{"compound": "hexagonal Ag5Zn", "space_group": "P-62m", "method": "r2SCAN", "400–700 nm absorption cross section per volume of a sphere in water in the small-particle limit [μm²/μm³]": 22, "700–1350 nm absorption cross section per volume of a sphere in water in the small-particle limit [μm²/μm³]": 1.3}
{"compound": "hexagonal AgInSc", "space_group": "P63/mmc", "method": "r2SCAN", "400–700 nm absorption cross section per volume of a sphere in water in the small-particle limit [μm²/μm³]": 21, "700–1350 nm absorption cross section per volume of a sphere in water in the small-particle limit [μm²/μm³]": 4.8}
{"compound": "tetragonal Ru3Si", "space_group": "P4/mmm", "method": "r2SCAN", "400–700 nm absorption cross section per volume of a sphere in water in the small-particle limit [μm²/μm³]": 8.3, "700–1350 nm absorption cross section per volume of a sphere in water in the small-particle limit [μm²/μm³]": 2.8}
{"compound": "Ti2VMo3", "space_group": "Cmmm", "method": "r2SCAN", "400–700 nm absorption cross section per volume of a sphere in water in the small-particle limit [μm²/μm³]": 12, "700–1350 nm absorption cross section per volume of a sphere in water in the small-particle limit [μm²/μm³]": 4.3}
{"compound": "Y6SbS5", "space_group": "C2/m", "method": "r2SCAN", "400–700 nm absorption cross section per volume of a sphere in water in the small-particle limit [μm²/μm³]": 36, "700–1350 nm absorption cross section per volume of a sphere in water in the small-particle limit [μm²/μm³]": 8.2}
{"compound": "tetragonal Pd9YZn2", "space_group": "P4/mmm", "method": "r2SCAN", "400–700 nm absorption cross section per volume of a sphere in water in the small-particle limit [μm²/μm³]": 15, "700–1350 nm absorption cross section per volume of a sphere in water in the small-particle limit [μm²/μm³]": 6.4}
{"compound": "tetragonal AlHfPtRh", "space_group": "I-4m2", "method": "r2SCAN", "400–700 nm absorption cross section per volume of a sphere in water in the small-particle limit [μm²/μm³]": 12, "700–1350 nm absorption cross section per volume of a sphere in water in the small-particle limit [μm²/μm³]": 3.8}
{"compound": "monoclinic SbSe2TeY4", "space_group": "P2/m", "method": "r²SCAN+rVV10", "400–700 nm absorption cross section per volume of a sphere in water in the small-particle limit [μm²/μm³]": 20, "700–1350 nm absorption cross section per volume of a sphere in water in the small-particle limit [μm²/μm³]": 16}
{"compound": "hexagonal IrScZn", "space_group": "P-62m", "method": "r2SCAN", "400–700 nm absorption cross section per volume of a sphere in water in the small-particle limit [μm²/μm³]": 14, "700–1350 nm absorption cross section per volume of a sphere in water in the small-particle limit [μm²/μm³]": 4.3}
{"compound": "LaB2C2", "space_group": "P4/mbm", "method": "r2SCAN", "400–700 nm absorption cross section per volume of a sphere in water in the small-particle limit [μm²/μm³]": 16, "700–1350 nm absorption cross section per volume of a sphere in water in the small-particle limit [μm²/μm³]": 20}
{"compound": "CaTaIr2Al", "space_group": "I-4m2", "method": "r2SCAN", "400–700 nm absorption cross section per volume of a sphere in water in the small-particle limit [μm²/μm³]": 15, "700–1350 nm absorption cross section per volume of a sphere in water in the small-particle limit [μm²/μm³]": 7.2}
{"compound": "orthorhombic CuGa10La3", "space_group": "Pmmm", "method": "r2SCAN", "400–700 nm absorption cross section per volume of a sphere in water in the small-particle limit [μm²/μm³]": 12, "700–1350 nm absorption cross section per volume of a sphere in water in the small-particle limit [μm²/μm³]": 4.1}
{"compound": "tetragonal CuIr3Sb4Sr2", "space_group": "P-4m2", "method": "r2SCAN", "400–700 nm absorption cross section per volume of a sphere in water in the small-particle limit [μm²/μm³]": 27, "700–1350 nm absorption cross section per volume of a sphere in water in the small-particle limit [μm²/μm³]": 7.3}
{"compound": "rhombohedral ordered BiAs0.5P0.5", "space_group": "R3m", "method": "r²SCAN+rVV10", "400–700 nm absorption cross section per volume of a sphere in water in the small-particle limit [μm²/μm³]": 5.8, "700–1350 nm absorption cross section per volume of a sphere in water in the small-particle limit [μm²/μm³]": 2.4}
{"compound": "tetragonal MnMoP2Sr", "space_group": "I-4m2", "method": "r2SCAN", "400–700 nm absorption cross section per volume of a sphere in water in the small-particle limit [μm²/μm³]": 17, "700–1350 nm absorption cross section per volume of a sphere in water in the small-particle limit [μm²/μm³]": 7.5}
{"compound": "hexagonal PPtZr", "space_group": "P-6m2", "method": "r2SCAN", "400–700 nm absorption cross section per volume of a sphere in water in the small-particle limit [μm²/μm³]": 11, "700–1350 nm absorption cross section per volume of a sphere in water in the small-particle limit [μm²/μm³]": 5.6}
{"compound": "filled skutterudite CaP12Ru4", "method": "r2SCAN", "400–700 nm absorption cross section per volume of a sphere in water in the small-particle limit [μm²/μm³]": 4.4, "700–1350 nm absorption cross section per volume of a sphere in water in the small-particle limit [μm²/μm³]": 5.2}
{"compound": "tetragonal CuIrTi2", "space_group": "P4/mmm", "method": "r2SCAN", "400–700 nm absorption cross section per volume of a sphere in water in the small-particle limit [μm²/μm³]": 13, "700–1350 nm absorption cross section per volume of a sphere in water in the small-particle limit [μm²/μm³]": 5.1}
{"compound": "monoclinic CuGaPt4", "space_group": "C2/m", "method": "r2SCAN", "400–700 nm absorption cross section per volume of a sphere in water in the small-particle limit [μm²/μm³]": 18, "700–1350 nm absorption cross section per volume of a sphere in water in the small-particle limit [μm²/μm³]": 4.1}
{"compound": "orthorhombic InK2Sb", "space_group": "Pbcm", "method": "r²SCAN+rVV10", "400–700 nm absorption cross section per volume of a sphere in water in the small-particle limit [μm²/μm³]": 12, "700–1350 nm absorption cross section per volume of a sphere in water in the small-particle limit [μm²/μm³]": 3.0}
{"compound": "Y2CoGe3", "space_group": "Cm", "method": "r2SCAN", "400–700 nm absorption cross section per volume of a sphere in water in the small-particle limit [μm²/μm³]": 14, "700–1350 nm absorption cross section per volume of a sphere in water in the small-particle limit [μm²/μm³]": 4.8}
{"compound": "hexagonal Al3Hf2Nb2", "space_group": "P6/mmm", "method": "r2SCAN", "400–700 nm absorption cross section per volume of a sphere in water in the small-particle limit [μm²/μm³]": 15, "700–1350 nm absorption cross section per volume of a sphere in water in the small-particle limit [μm²/μm³]": 4.1}
{"compound": "hexagonal CHfSeZr", "space_group": "P63mc", "method": "r2SCAN", "400–700 nm absorption cross section per volume of a sphere in water in the small-particle limit [μm²/μm³]": 21, "700–1350 nm absorption cross section per volume of a sphere in water in the small-particle limit [μm²/μm³]": 5.5}
{"compound": "monoclinic LaNb2O6", "space_group": "C2/m", "method": "r2SCAN", "400–700 nm absorption cross section per volume of a sphere in water in the small-particle limit [μm²/μm³]": 5.2, "700–1350 nm absorption cross section per volume of a sphere in water in the small-particle limit [μm²/μm³]": 15}
{"compound": "Hf2TiCu", "space_group": "P4/mmm", "method": "r2SCAN", "400–700 nm absorption cross section per volume of a sphere in water in the small-particle limit [μm²/μm³]": 17, "700–1350 nm absorption cross section per volume of a sphere in water in the small-particle limit [μm²/μm³]": 3.6}
{"compound": "cubic GaPtV6", "space_group": "Pm-3", "method": "r2SCAN", "400–700 nm absorption cross section per volume of a sphere in water in the small-particle limit [μm²/μm³]": 11, "700–1350 nm absorption cross section per volume of a sphere in water in the small-particle limit [μm²/μm³]": 2.9}
{"compound": "hexagonal Al3Hf2V", "space_group": "P63/mmc", "method": "r2SCAN", "400–700 nm absorption cross section per volume of a sphere in water in the small-particle limit [μm²/μm³]": 13, "700–1350 nm absorption cross section per volume of a sphere in water in the small-particle limit [μm²/μm³]": 3.4}
{"compound": "tetragonal GeHfRh4Zn2", "space_group": "P4/mmm", "method": "r2SCAN", "400–700 nm absorption cross section per volume of a sphere in water in the small-particle limit [μm²/μm³]": 11, "700–1350 nm absorption cross section per volume of a sphere in water in the small-particle limit [μm²/μm³]": 4.6}
{"compound": "wurtzite mercuric selenide", "method": "r²SCAN+rVV10", "400–700 nm absorption cross section per volume of a sphere in water in the small-particle limit [μm²/μm³]": 7.8, "700–1350 nm absorption cross section per volume of a sphere in water in the small-particle limit [μm²/μm³]": 3.0}
{"compound": "La2RuAgGa", "space_group": "P21/m", "method": "r2SCAN", "400–700 nm absorption cross section per volume of a sphere in water in the small-particle limit [μm²/μm³]": 16, "700–1350 nm absorption cross section per volume of a sphere in water in the small-particle limit [μm²/μm³]": 5.2}
{"compound": "monoclinic Bi2PSeY4", "space_group": "P2/m", "method": "r²SCAN+rVV10", "400–700 nm absorption cross section per volume of a sphere in water in the small-particle limit [μm²/μm³]": 11, "700–1350 nm absorption cross section per volume of a sphere in water in the small-particle limit [μm²/μm³]": 6.7}
{"compound": "cubic CuFeHf2", "space_group": "Fm-3m", "method": "r2SCAN", "400–700 nm absorption cross section per volume of a sphere in water in the small-particle limit [μm²/μm³]": 17, "700–1350 nm absorption cross section per volume of a sphere in water in the small-particle limit [μm²/μm³]": 6.6}